{"formula": "rock-salt InN", "sg": "Fm-3m", "case": "-2.4% biaxial strain in the (110) plane", "xc": "HSE06", "theoretical direct band gap [eV]": 2.043, "strain energy per atom [meV/atom]": 18.71, "average of the two in-plane principal stresses (tension taken as positive) [GPa]": -10.29, "experiment": "unstrained InN (wurtzite, P63mc): band gap 0.7 eV (298 K, approximate)"}